Relaxed structures from a DFT study of interstitial B at the Si core of the Lomer edge dislocation in SiC (F-43m)

They can include metastable forms and reference structures, such as a clean host or a free molecule. Learned potentials proposed many of the starting structures, and made any amorphous part.

The defect in the dipole's cell (BC280Si280, charge +1), relaxed in r2SCAN:
561
Lattice="15.3561 -15.482 -1.5404 15.3562 15.482 1.5401 0 0 12.3218" pbc="T T T"
Si 15.286 -13.823 -0.006
C 16.938 -12.721 -0.009
C 13.896 -12.65 -0.004
Si 15.724 -9.388 -0.006
Si 18.794 -9.423 -0.025
Si 12.721 -9.311 0.001
Si 9.72 -9.199 0.003
C 14.26 -8.255 0
C 17.29 -8.293 -0.011
C 20.396 -8.323 -0.039
C 8.182 -8.183 0.005
C 11.258 -8.196 0.005
Si 6.647 -5.143 0.009
Si 9.719 -5.145 0.014
Si 12.728 -5.063 0.012
Si 15.728 -4.985 0
Si 18.812 -4.938 -0.018
Si 21.964 -4.881 -0.019
Si 25.116 -4.889 -0.013
C 8.183 -4.151 0.019
C 5.177 -4.039 0.005
C 11.192 -4.045 0.022
C 14.165 -3.905 0.012
C 17.213 -3.858 -0.007
C 20.34 -3.794 -0.012
C 26.739 -3.802 -0.008
C 23.541 -3.701 -0.012
Si 7.035 -1.017 0.008
Si 9.338 -1.025 0.027
Si 4.161 -0.67 -0.005
Si 12.213 -0.68 0.028
Si 1.104 -0.586 -0.007
Si 15.267 -0.588 0.004
Si 18.367 -0.519 -0.003
Si 28.716 -0.521 -0.005
Si 21.555 -0.367 -0.005
Si 25.528 -0.368 -0.005
C 10.487 0.385 0.051
C 15.034 -14.911 1.533
Si 14.043 -11.561 1.537
Si 17.069 -11.627 1.53
C 15.629 -10.478 1.534
C 18.7 -10.536 1.521
C 12.657 -10.365 1.541
Si 8.182 -7.171 1.546
Si 11.26 -7.176 1.546
Si 14.271 -7.187 1.541
Si 17.302 -7.179 1.527
Si 20.398 -7.165 1.498
Si 23.536 -7.209 1.515
C 6.638 -6.16 1.546
C 9.726 -6.162 1.55
C 12.767 -6.109 1.548
C 15.774 -6.075 1.538
C 18.844 -6.057 1.52
C 21.979 -6.038 1.521
Si 5.248 -2.997 1.545
Si 17.104 -2.76 1.536
Si 20.261 -2.669 1.531
Si 26.819 -2.675 1.533
Si 23.541 -2.543 1.53
C 3.914 -1.75 1.535
C 15.478 -1.676 1.542
C 18.57 -1.617 1.536
C 28.512 -1.619 1.534
C 21.777 -1.485 1.533
C 25.307 -1.487 1.534
Si 6.195 1.452 1.537
Si 3.008 1.597 1.528
Si 16.438 1.656 1.544
Si 19.449 1.757 1.539
Si 27.632 1.757 1.537
Si 22.254 2.086 1.539
Si 24.827 2.086 1.539
C 4.739 2.667 1.523
C 14.782 2.754 1.546
C 17.827 2.831 1.541
C 20.704 3.052 1.54
C 26.377 3.052 1.54
C 23.541 3.324 1.54
Si 9.742 5.928 1.526
Si 6.572 5.994 1.472
Si 12.911 6.034 1.541
Si 15.993 6.088 1.541
Si 18.999 6.17 1.541
Si 22.001 6.282 1.542
C 8.174 7.104 1.515
C 11.291 7.108 1.537
C 14.42 7.175 1.54
C 17.459 7.225 1.54
C 20.462 7.286 1.542
Si 18.996 10.422 1.541
Si 12.902 10.524 1.535
Si 15.994 10.493 1.537
C 14.505 11.615 1.535
C 17.56 11.58 1.537
Si 8.185 -3.145 1.561
Si 11.121 -3.001 1.563
Si 14.049 -2.822 1.551
C 6.767 -2.015 1.557
C 9.604 -2.014 1.577
C 12.454 -1.754 1.566
Si 10.173 1.441 1.6
Si 13.36 1.586 1.551
C 8.124 2.427 1.568
C 11.619 2.651 1.553
C 20.362 -8.296 3.039
Si 8.049 3.687 3.015
Si 4.813 3.785 3.043
C 6.499 4.873 3.003
Si 15.259 -13.824 3.073
C 13.877 -12.65 3.077
C 16.884 -12.722 3.071
Si 15.711 -9.387 3.075
Si 18.767 -9.418 3.056
Si 12.716 -9.311 3.082
Si 9.718 -9.199 3.084
C 14.253 -8.252 3.081
C 17.276 -8.286 3.07
C 8.182 -8.182 3.085
C 11.256 -8.195 3.086
Si 6.647 -5.146 3.086
Si 9.72 -5.147 3.09
Si 12.73 -5.064 3.088
Si 15.729 -4.986 3.079
Si 18.813 -4.94 3.069
Si 21.962 -4.881 3.065
Si 25.114 -4.89 3.07
C 8.184 -4.157 3.092
C 5.177 -4.04 3.084
C 11.194 -4.047 3.095
C 14.168 -3.908 3.086
C 17.216 -3.86 3.076
C 20.34 -3.795 3.07
C 26.738 -3.802 3.073
C 23.54 -3.702 3.07
Si 7.029 -1 3.098
Si 9.344 -1 3.126
Si 4.136 -0.677 3.074
Si 12.24 -0.684 3.116
Si 1.089 -0.591 3.071
Si 15.285 -0.595 3.083
Si 18.375 -0.521 3.078
Si 28.709 -0.522 3.074
Si 21.557 -0.367 3.075
Si 25.526 -0.368 3.075
C 5.847 0.397 3.081
C 2.749 0.509 3.067
C 13.627 0.499 3.088
C 16.695 0.568 3.082
C 19.777 0.669 3.078
C 27.307 0.669 3.076
C 22.725 1.068 3.078
C 24.358 1.068 3.078
Si 11.519 3.731 3.096
Si 14.642 3.843 3.088
Si 17.676 3.919 3.082
Si 20.615 4.104 3.081
Si 26.463 4.104 3.08
Si 23.539 4.291 3.081
C 9.748 4.74 3.085
C 12.988 4.92 3.085
C 16.084 4.998 3.082
C 19.062 5.116 3.081
C 22.014 5.277 3.082
C 25.064 5.277 3.083
Si 11.291 8.263 3.074
Si 14.408 8.288 3.078
Si 17.448 8.294 3.08
Si 20.46 8.307 3.083
C 9.736 9.432 3.069
C 12.857 9.395 3.076
C 15.941 9.401 3.078
C 18.954 9.376 3.081
Si 14.618 12.716 3.074
Si 17.676 12.662 3.076
C 16.247 13.807 3.073
C 10.507 0.411 3.167
Si 6.525 6.071 4.51
C 15.035 -14.912 4.615
Si 14.034 -11.561 4.617
Si 17.039 -11.631 4.61
C 15.612 -10.477 4.617
C 18.648 -10.531 4.608
C 12.652 -10.364 4.622
Si 8.183 -7.171 4.626
Si 11.262 -7.175 4.627
Si 14.273 -7.186 4.623
Si 17.305 -7.181 4.615
Si 20.409 -7.179 4.605
Si 23.534 -7.217 4.6
C 6.639 -6.16 4.626
C 9.728 -6.161 4.63
C 12.768 -6.108 4.628
C 15.777 -6.076 4.62
C 18.851 -6.065 4.611
C 21.981 -6.043 4.604
Si 8.189 -3.156 4.632
Si 5.249 -2.999 4.623
Si 11.134 -3.011 4.637
Si 14.065 -2.833 4.629
Si 17.111 -2.762 4.619
Si 20.265 -2.669 4.613
Si 26.819 -2.675 4.614
Si 23.542 -2.543 4.612
C 6.773 -2.023 4.628
C 9.612 -2.036 4.641
C 3.911 -1.756 4.615
C 12.48 -1.777 4.642
C 15.491 -1.681 4.624
C 18.577 -1.618 4.617
C 28.51 -1.619 4.615
C 21.78 -1.486 4.614
C 25.306 -1.487 4.615
Si 5.996 1.462 4.619
Si 2.934 1.591 4.602
Si 13.461 1.578 4.628
Si 16.476 1.654 4.624
Si 19.463 1.756 4.619
Si 27.623 1.757 4.617
Si 22.258 2.086 4.619
Si 24.826 2.086 4.619
C 11.841 2.641 4.632
C 4.584 2.662 4.593
C 14.858 2.75 4.628
C 17.855 2.83 4.621
C 20.713 3.054 4.62
C 26.372 3.053 4.62
C 23.542 3.325 4.621
Si 9.76 5.902 4.607
Si 12.926 6.036 4.623
Si 16.001 6.089 4.622
Si 19.002 6.17 4.622
Si 22.002 6.283 4.623
C 8.165 7.092 4.603
C 11.294 7.105 4.614
C 14.427 7.179 4.62
C 17.463 7.227 4.621
C 20.464 7.287 4.623
Si 18.996 10.422 4.621
Si 12.901 10.523 4.615
Si 15.993 10.493 4.618
C 14.504 11.615 4.616
C 17.558 11.579 4.617
C 7.507 2.779 4.668
Si 10.493 1.402 4.814
B 7.031 3.857 5.495
Si 8.935 2.922 5.997
C 20.401 -8.337 6.145
Si 21.966 -4.884 6.147
Si 25.116 -4.892 6.148
C 5.842 0.376 6.145
C 2.752 0.508 6.149
Si 4.685 3.747 6.138
C 9.896 4.685 6.109
C 6.332 4.944 6.102
C 9.736 9.428 6.148
Si 15.281 -13.826 6.156
C 13.895 -12.65 6.158
C 16.935 -12.724 6.152
Si 15.72 -9.388 6.159
Si 18.786 -9.425 6.156
Si 12.721 -9.31 6.163
Si 9.721 -9.199 6.165
C 14.259 -8.253 6.163
C 17.288 -8.291 6.156
C 8.184 -8.182 6.167
C 11.259 -8.195 6.167
Si 6.649 -5.146 6.167
Si 9.723 -5.148 6.171
Si 12.734 -5.065 6.171
Si 15.734 -4.988 6.163
Si 18.818 -4.943 6.154
C 8.186 -4.158 6.171
C 5.178 -4.04 6.163
C 11.198 -4.049 6.176
C 14.174 -3.91 6.171
C 17.221 -3.862 6.159
C 20.344 -3.796 6.152
C 26.739 -3.803 6.153
C 23.542 -3.703 6.15
Si 7.048 -1.002 6.152
Si 9.385 -1.032 6.183
Si 4.134 -0.685 6.155
Si 12.3 -0.739 6.21
Si 1.089 -0.592 6.155
Si 15.301 -0.598 6.168
Si 18.382 -0.521 6.16
Si 28.709 -0.522 6.156
Si 21.561 -0.367 6.156
Si 25.527 -0.368 6.156
C 13.656 0.485 6.172
C 16.71 0.565 6.164
C 19.784 0.669 6.159
C 27.308 0.669 6.157
C 22.728 1.068 6.159
C 24.36 1.068 6.159
Si 11.626 3.74 6.162
Si 14.675 3.843 6.166
Si 17.688 3.919 6.162
Si 20.62 4.104 6.161
Si 26.461 4.105 6.161
Si 23.541 4.291 6.162
C 13.055 4.929 6.171
C 16.106 4.999 6.164
C 19.071 5.117 6.162
C 22.017 5.278 6.163
C 25.064 5.278 6.164
Si 11.292 8.259 6.152
Si 14.41 8.288 6.161
Si 17.449 8.294 6.162
Si 20.461 8.307 6.164
C 12.857 9.394 6.155
C 15.943 9.402 6.159
C 18.955 9.376 6.162
Si 14.617 12.716 6.156
Si 17.674 12.659 6.156
C 16.245 13.806 6.154
C 10.671 0.259 6.262
C 15.048 -14.909 7.697
Si 14.057 -11.56 7.698
Si 17.1 -11.629 7.693
C 18.744 -10.558 7.684
C 15.648 -10.483 7.696
C 12.666 -10.367 7.702
Si 8.184 -7.17 7.707
Si 11.264 -7.175 7.708
Si 14.277 -7.187 7.705
Si 17.312 -7.184 7.698
Si 20.419 -7.194 7.686
C 6.64 -6.16 7.707
C 9.729 -6.16 7.711
C 12.771 -6.108 7.711
C 15.782 -6.078 7.704
C 18.859 -6.07 7.692
C 21.988 -6.049 7.681
Si 8.189 -3.157 7.711
Si 5.255 -2.995 7.699
Si 11.137 -3.015 7.722
Si 14.072 -2.841 7.722
Si 17.113 -2.762 7.701
Si 20.266 -2.669 7.694
Si 26.82 -2.675 7.694
Si 23.544 -2.543 7.692
C 6.779 -2.014 7.696
C 9.613 -2.042 7.724
C 3.916 -1.753 7.698
C 12.495 -1.794 7.744
C 15.493 -1.682 7.708
C 18.578 -1.618 7.699
C 28.513 -1.619 7.696
C 21.781 -1.485 7.695
C 25.308 -1.487 7.695
Si 6.183 1.402 7.683
Si 2.996 1.582 7.69
Si 13.395 1.569 7.71
Si 16.454 1.653 7.703
Si 19.456 1.756 7.7
Si 27.632 1.756 7.698
Si 22.257 2.086 7.7
Si 24.829 2.086 7.7
C 8.363 2.258 7.692
C 11.671 2.625 7.71
C 4.745 2.659 7.676
C 14.806 2.749 7.707
C 17.838 2.83 7.702
C 20.709 3.053 7.701
C 26.378 3.052 7.701
C 23.543 3.325 7.702
Si 9.766 5.878 7.669
Si 6.578 5.982 7.697
Si 12.932 6.036 7.706
Si 16.002 6.089 7.704
Si 19.003 6.17 7.703
Si 22.003 6.283 7.704
C 8.183 7.069 7.66
C 11.298 7.095 7.684
C 14.431 7.181 7.704
C 17.465 7.227 7.703
C 20.465 7.287 7.704
Si 18.997 10.422 7.702
Si 12.902 10.523 7.695
Si 15.994 10.493 7.7
C 14.504 11.615 7.697
C 17.559 11.579 7.699
Si 10.276 1.339 7.771
Si 15.295 -13.821 9.236
C 16.951 -12.722 9.232
C 13.903 -12.649 9.238
Si 15.733 -9.39 9.237
Si 18.813 -9.437 9.225
Si 12.726 -9.311 9.243
Si 9.722 -9.199 9.245
C 20.425 -8.358 9.212
C 14.266 -8.256 9.243
C 17.303 -8.3 9.233
C 8.184 -8.182 9.247
C 11.262 -8.196 9.247
Si 6.648 -5.145 9.248
Si 15.735 -4.989 9.246
Si 18.818 -4.942 9.23
Si 21.968 -4.885 9.224
Si 25.117 -4.892 9.227
C 5.179 -4.038 9.241
C 17.22 -3.86 9.239
C 20.345 -3.796 9.23
C 26.74 -3.803 9.233
C 23.544 -3.703 9.229
Si 7.046 -1.018 9.246
Si 4.158 -0.677 9.238
Si 1.102 -0.588 9.236
Si 15.279 -0.593 9.247
Si 18.373 -0.52 9.239
Si 28.715 -0.521 9.237
Si 21.558 -0.367 9.236
Si 25.529 -0.368 9.236
C 5.879 0.383 9.237
C 2.777 0.514 9.234
C 16.689 0.569 9.244
C 19.775 0.671 9.24
C 27.314 0.671 9.238
C 22.727 1.069 9.24
C 24.36 1.068 9.24
Si 8.237 3.533 9.181
Si 11.504 3.742 9.244
Si 4.889 3.763 9.22
Si 14.633 3.844 9.245
Si 17.672 3.919 9.242
Si 20.614 4.104 9.242
Si 26.469 4.105 9.242
Si 23.542 4.291 9.242
C 9.797 4.75 9.222
C 6.598 4.755 9.175
C 12.991 4.913 9.244
C 16.081 4.995 9.243
C 19.062 5.115 9.243
C 22.015 5.277 9.244
C 25.068 5.277 9.244
Si 8.187 8.255 9.217
Si 11.293 8.256 9.229
Si 14.411 8.288 9.242
Si 17.449 8.294 9.243
Si 20.461 8.307 9.245
C 9.739 9.425 9.224
C 12.858 9.392 9.234
C 15.943 9.402 9.242
C 18.956 9.376 9.243
Si 14.619 12.716 9.237
Si 17.677 12.66 9.239
C 16.248 13.807 9.237
Si 9.721 -5.147 9.253
Si 12.734 -5.066 9.253
C 8.184 -4.156 9.253
C 11.196 -4.051 9.261
C 14.176 -3.914 9.259
Si 9.355 -1.038 9.27
Si 12.245 -0.705 9.278
C 10.552 0.332 9.311
C 13.614 0.498 9.255
Si 20.419 -7.191 10.749
Si 6.618 5.935 10.739
C 15.049 -14.907 10.776
Si 14.057 -11.56 10.779
Si 17.1 -11.627 10.772
C 18.739 -10.553 10.766
C 15.647 -10.483 10.776
C 12.665 -10.367 10.782
Si 8.183 -7.17 10.788
Si 11.262 -7.175 10.789
Si 14.276 -7.188 10.784
Si 17.313 -7.185 10.771
Si 23.54 -7.214 10.756
C 6.639 -6.158 10.789
C 9.727 -6.159 10.793
C 12.769 -6.109 10.792
C 15.782 -6.079 10.783
C 18.857 -6.068 10.763
C 21.985 -6.042 10.761
Si 8.185 -3.157 10.797
Si 5.25 -3 10.784
Si 11.127 -3.011 10.804
Si 14.053 -2.827 10.797
Si 17.104 -2.758 10.778
Si 20.263 -2.669 10.772
Si 26.821 -2.675 10.774
Si 23.543 -2.543 10.771
C 6.77 -2.026 10.788
C 9.607 -2.039 10.811
C 3.919 -1.75 10.779
C 12.463 -1.768 10.815
C 15.477 -1.675 10.787
C 18.57 -1.615 10.778
C 28.515 -1.618 10.776
C 21.778 -1.485 10.775
C 25.309 -1.486 10.775
Si 6.222 1.445 10.773
Si 10.176 1.42 10.816
Si 3.026 1.6 10.771
Si 13.354 1.587 10.79
Si 16.436 1.657 10.784
Si 19.448 1.758 10.78
Si 27.637 1.758 10.778
Si 22.255 2.086 10.78
Si 24.829 2.086 10.78
C 8.176 2.403 10.764
C 11.617 2.647 10.792
C 4.763 2.661 10.762
C 14.78 2.753 10.787
C 17.826 2.831 10.783
C 20.704 3.052 10.781
C 26.38 3.052 10.781
C 23.542 3.324 10.782
Si 9.756 5.926 10.763
Si 12.913 6.031 10.782
Si 15.993 6.087 10.783
Si 18.999 6.17 10.783
Si 22.002 6.283 10.784
C 8.187 7.091 10.754
C 11.299 7.11 10.773
C 14.421 7.174 10.782
C 17.459 7.224 10.783
C 20.463 7.286 10.785
Si 18.998 10.423 10.781
Si 12.902 10.522 10.776
Si 15.995 10.494 10.781
C 14.505 11.614 10.778
C 17.561 11.58 10.78
C 5.882 0.393 12.319
C 2.779 0.518 12.312
C 13.593 0.51 12.332
C 16.678 0.572 12.324
C 19.77 0.671 12.319
C 27.314 0.671 12.318
C 22.724 1.069 12.32
C 24.358 1.068 12.32
Si 8.17 3.579 12.305
Si 4.881 3.77 12.298
Si 11.481 3.753 12.328
Si 14.622 3.847 12.326
Si 17.667 3.919 12.323
Si 20.612 4.104 12.322
Si 26.469 4.104 12.322
Si 23.54 4.29 12.322
C 6.576 4.788 12.284
C 9.774 4.765 12.312
C 12.978 4.915 12.326
C 16.075 4.994 12.324
C 19.058 5.114 12.323
C 22.013 5.276 12.324
C 25.067 5.276 12.324
Si 11.292 8.263 12.313
Si 14.407 8.286 12.32
Si 17.448 8.294 12.322
Si 20.46 8.308 12.325
C 9.739 9.432 12.307
C 12.857 9.394 12.317
C 15.941 9.4 12.32
C 18.955 9.377 12.322
Si 14.621 12.717 12.317
Si 17.68 12.663 12.319
C 16.252 13.809 12.317
